DFT results

2-cation-layer free-standing (111) slab of cubic P-43m ZrO₂, bare
functional: one-shot HSE06 on r²SCAN+rVV10 orbitals and geometries
remark: not checked against measurements
E_rel of the parent crystal (reference: bulk monoclinic P21/c): 126.6 meV per cation

unsupported (001) nanosheet comprising 6 cationic layers of orthorhombic Pca21-Hf₀.₅Zr₀.₅O₂, polar axis c, Hf and Zr in alternate planes, bare, faces named by its polarization as cut
functional: one-shot HSE06 on r²SCAN+rVV10 orbitals and geometries
remark: not checked against measurements
E_rel of the parent crystal (reference: bulk monoclinic P21/c): 66.7 meV per cation

unsupported 5-cation-layer HfO₂ (101) slab cleaved from the tetragonal P42/nmc phase, indexed on a 3.6 × 3.6 × 5.2 Å cell, with 4 H2O taken up on each face per 45 Å² cell
functional: r²SCAN on r²SCAN+rVV10 geometries
remark: not checked against measurements
E_rel of the parent crystal (reference: bulk monoclinic P21/c): 147.5 meV per cation